Calculated properties

1. Au(100) on a KZnF3(100) substrate: r2SCAN+rVV10 (remark: this method failed a lab check: work of separation) work of separation W_sep 0.723 J/m^2
2. Ti2MoB2 (space group P4/mbm), partner: Cu(111): r²SCAN W_adh with Cu(111) (DFT, r²SCAN) 3.23 J/m^2, wetting ratio Wad/2γ with Cu(111) (r²SCAN) 1.03
3. LaErIr2 (space group P4/mmm): GGA-PBEsol (remark: 4f moments left out) net magnetic moment μ 0.0 μB per atom
4. Im-3m Mo(100) on I41/amd ZrSiO4(100), fit 2: r2SCAN+rVV10 with HSE06 band edges (remark: this method failed a lab check: a barrier's change between two metals on one substrate) electron Schottky barrier 1.61 eV, hole Schottky barrier 4.88 eV
5. Zr5Ge3(0001) deposited on ThO2(111): r2SCAN+rVV10 with HSE06 band edges (remark: this method failed a lab check: a barrier's change between two metals on one substrate) electron Schottky barrier 1.49 eV, hole Schottky barrier 4.54 eV
6. CdSe(0001)/PtSi interface: r²SCAN interface energy per unit area 0.688 J/m^2
7. YB2C2 (space group P4/mbm): r²SCAN E_f -0.5 eV atom⁻¹
8. KBr(100) on a BP(100) substrate, fit 2: r2SCAN+rVV10 work of separation W_sep 0.261 J/m^2, smallest cross-interface atomic separation 3.39 Å, potential step due to the interface dipole -0.680 eV